Rh growth on Rh(111) by thermal ALD with dicarbonyl(ethylcyclopentadienyl)rhodium followed by O₂ and then H₂, doses: 10 Pa for 2 s then 100 Pa for 10 s then 100 Pa for 10 s, with 5 s purges by a mean-field microkinetic model on RPBE//rev-vdW-DF2 (worse than guessing on published processes) (remark: this model missed its lab check; the model has no sink for the precursor's carbon, so any that stays limits growth; unlimited, CVD-like growth from an endless supply of gas, with solid C favoured; the outcome rests on a by-product's vapour pressure, which is very unsure) -> net Rh GPC at 400 °C 890 atoms/nm²